Computed values

rev-vdW-DF2 gives Ge2ScGaTe5 (space group P3m1) a crystal density of 5.897 g/cm^3, an average nearest-neighbor distance of 2.836 Å, an a of 4.105 Å, a c of 17.33 Å and an avg. NN distance at the Sc site (6 neighbors) of 2.919 Å.

r²SCAN predicts that HfMoN2 (space group P-6m2) has a D(E) averaged from about 0.2 eV below to about 0.2 eV above EF of 0.242 states/eV per atom and an average vF of 2.270 10⁵ m/s.

PBE+D3(BJ) predicts that S2Se2SnZr (space group Cm) (-1.2% isotropic strain within the (100) plane) has a D(E) averaged from about 0.2 eV below to about 0.2 eV above EF of 0.172 states/eV per atom, an energy relative to the unstrained structure of 2.552 meV per atom and an average in-plane stress (σxx + σyy)/2 (tensile > 0) of -1.367 GPa.

r²SCAN gives Ba2Si5Sn3Sr2 (space group Cm) (-3% isotropic strain within the (001) plane) a V/N of 28 Å³ per atom.

PBE+D3(BJ) gives Mg2ZnCl6 (space group C2/m) (on the lattice of Mg2CdCl6) a conduction-band effective mass of 0.54 m₀.

GGA-PBEsol predicts that Sr2ZrSnO6 (space group P4/m) (+0.5% biaxial strain in the (110) plane) has a calculated minimum direct energy gap of 3.773 eV.

HSE06@PBE predicts that InSe5Sr2Y (space group Cmc2_1) has a calculated band gap of 2.2 eV.

DFT-LDA gives Co2Fe3Ni (space group P2/m) a net magnetization of 2.0 μ_B/atom.